Computed values

Crystal, Space group, Method, Rashba parameter at the VBM (r2SCAN) [eV Å], Valley splitting at the valence band maximum (r2SCAN) [meV]
monoclinic CsSbSe₂, #8, r2SCAN with spin-orbit coupling, 0.23, 0.000
monoclinic HfRb₃SbS₂, #8, r2SCAN with spin-orbit coupling, 1.24, 0.000
monoclinic Bi₂HfRb₄S, #6, r2SCAN with spin-orbit coupling, 1.10, 0.000
trigonal HfSeS, #156, r2SCAN with spin-orbit coupling, 0.00, 0.000
triclinic In₂CuSe₃Br, #1, r2SCAN with spin-orbit coupling, 0.32, 0.000
trigonal SnGaBaH, #156, r2SCAN with spin-orbit coupling, 0.01, 0.000
monoclinic PbCs₂Se₂, #6, r2SCAN with spin-orbit coupling, 0.25, 0.000
trigonal InPb₂S₂Cl, #156, r2SCAN with spin-orbit coupling, 0.36, 0.000